Calculated properties

When trigonal InGaAsBi (No. 156) is calculated with SevenNet-l3i5 (machine-learned potential), the incompressibility is 37 GPa.